Computed values

Formula & Symmetry & Theory & Result \\
\hline
orthorhombic Ba2Sr6Mg & Immm, orthorhombic & r²SCAN & net magnetic moment μ 0.00 Bohr magnetons per atom \\
tetragonal La3Pd2Cu & P4/mmm, tetragonal & r²SCAN & 450 nm reflectance 48 %; 550 nm reflectance 48 %; 633 nm reflectance 47 %; 650 nm reflectance 46 % \\
monoclinic Li5OsO6 & C2/m, monoclinic & r²SCAN & E_coh with spin-orbit coupling 4.59 eV atom⁻¹ \\
LuPd5As & P4/mmm & r²SCAN & ε_1 at 633 nm -2.1; imaginary part of the relative permittivity at 633 nm 31 \\
triclinic C12H24N6O6S4 & P-1, triclinic & HSE06 & calculated E_g^dir 4.40 eV; calculated E_gap with SO coupling 4.40 eV \\
tetragonal ScPdCuSi2 & I-4m2, tetragonal & r²SCAN & E_f -0.69 eV atom⁻¹ \\
triclinic KCoFe2Cl8 & P1, triclinic & r²SCAN+U+rVV10 & net magnetic moment μ 0.50 Bohr magnetons per atom \\
orthorhombic Li3CuS2 & Ibam, orthorhombic & r²SCAN & cell volume per atom 16.0 Å3/atom \\